Calculated properties

| crystal | system | functional | remark | quadrupole coupling C_Q of ¹⁷O [MHz] |
|---|---|---|---|---|
| amorphous InGaZnO₄ with a low mass density of 5.24 g cm⁻³ | O atom (bonded to 1 Ga and 2 Zn; to 1 In, 1 Ga and 2 Zn without the defect; 3.16 Å from the defect) at an O vacancy (charge 0; the missing O was bonded to 1 In and 3 Zn; nearest metals Zn at 1.8 Å, In at 1.9 Å, Zn at 2.3 Å and Zn at 2.7 Å) | HSE06 on r2SCAN geometries | such values missed their lab check; a learned potential made the glass | 4.06 |